Calculated properties

* CoCp2 adsorbed on bare Cu2O(111), coverage 0.81 per nm², intact: r2SCAN+rVV10 (remark: partly dissociated, with a bond stretched by over 18%; a dense layer's value rather than a lone molecule's; the surface is metastable, as it has a lower form) shortest adsorbate–surface Co–Cu distance 2.64 Å, shortest adsorbate–surface C–Cu distance 2.04 Å, shortest adsorbate–surface Co–O distance 1.93 Å, largest Δr(Co–C) upon adsorption 1.907 Å, largest change in d(C–C) from the free to the adsorbed molecule -0.067 Å, largest Δr(C–H) upon adsorption 0.023 Å